Simulation summary

[DD-r2SCAN] HfO2 (Pca21), La on Hf's site, in its lowest form at each charge (remark: not checked against measurements): relaxation volume ΔV_rel of the -1 charge state, Fermi energy at the valence band edge = 14.4 Å^3, relaxation volume at charge -1, Fermi level at the bottom of the conduction band = 12.6 Å^3, linear strain dependence of the formation energy under in-plane biaxial tension on (001), defect charge -1, Fermi level pinned at the valence band edge = -292 meV/%, strain sensitivity of the charged-state formation energy at the VBM, q = -1, uniaxial tensile stress along [100], signed per unit tensile strain = -63 meV/%
[RPBE//PBE0-D3(BJ)] the gas-phase reaction WOF2 → WF2 + O (remark: not checked against measurements; spin-orbit coupling is treated only roughly; a ground state's spin is unsure): ΔH_r(T = 298 K) = 758.7 kJ/mol
[hybrid DFT (HSE06)] interstitial oxygen in amorphous indium gallium oxide (In:Ga = 3:1), at a site where it rests at charge 0 as a peroxide ion, with O bonded to In at 2.16 Å, In at 2.25 Å, In at 2.45 Å, and O bonded to Ga at 2.01 Å, In at 2.10 Å (remark: a learned potential made the glass; not checked against measurements, and a related check on crystals missed; one site in one model): (0/−2) thermodynamic transition level above the valence band edge = 1.73 eV
[HSE06 (partly with r2SCAN force constants) + T-matrix and Boltzmann transport] rutile tin dioxide (#136), F_O defect, defect charge +1, concentration 1e20 cm⁻³, carrier-phonon scattering not included (remark: the same calculation in r2SCAN missed its lab check on dopants that give free carriers; the defect's scattering is probably a little low): average defect scattering rate of 1.5 THz phonons from the force-constant difference alone = 0.21 ns⁻¹, average defect scattering rate of 2 THz phonons from the force-constant difference alone = 0.87 ns⁻¹, average defect scattering rate of 3 THz phonons from the force-constant difference alone = 8.6 ns⁻¹, average defect scattering rate of 4 THz phonons from the force-constant difference alone = 15 ns⁻¹, average defect scattering rate of 6 THz phonons from the force-constant difference alone = 24 ns⁻¹, average defect scattering rate of 8 THz phonons from the force-constant difference alone = 43 ns⁻¹